Computed values

Within transition-state theory on RPBE//r2SCAN+rVV10, the etch step (*Si)SiH2F + HF(g) + H2O(g) → *SiH + H2O(g) + SiH2F2(g) (HF breaking the last Si-Si back bond, with H2O as the proton's relay) on slab of Si(111) whose top-layer atoms are each capped with one H (simulation cell of 1.15 nm²) (remark: r2SCAN+rVV10 missed its lab check on barriers) is found to have a log10 of the rate constant of crossing the barrier in s⁻¹ (from the adsorbed state, 25 °C) of -9.7. Within transition-state theory on RPBE//r2SCAN+rVV10, the reaction O-SiH2(NEt2)* → O-SiH2(NHEt)* + CH2=CH2 (alkene elimination; following O-H* + SiH2(NEt2)2 → O-SiH2(NEt2)* + HNEt2; the grafted Si is bonded to one O of the surface) on a-SiO2 surface, OH coverage 4.1 nm⁻² (A = 1.45 nm² per surface cell) (remark: not checked against measurements; one patch of a glass that a learned potential made) is found to have a log10 of the rate constant of crossing the barrier in s⁻¹ (100 °C) of -8.4, a log10 of the rate constant of crossing the barrier in s⁻¹ (200 °C) of -3.8, a log10 of the rate constant of crossing the barrier in s⁻¹ (300 °C) of -0.9 and a log10 of the rate constant of crossing the barrier in s⁻¹ (400 °C) of 1.2.